YHf3Rh4 (space group R-3m); r2SCAN; states at the Fermi level per eV per atom of its element (Y 4d): 0.35; states at the Fermi level per eV per atom of its element (Hf 5d): 0.42; states at the Fermi level per eV per atom of its element (Rh 4d): 0.26
RhPd2In3 (space group P4/mmm); r2SCAN; states at the Fermi level per eV per atom of its element (Rh 4d): 0.88; states at the Fermi level per eV per atom of its element (Pd 4d): 0.21; states at the Fermi level per eV per atom of its element (In 5s): 0.058; states at the Fermi level per eV per atom of its element (In 5p): 0.28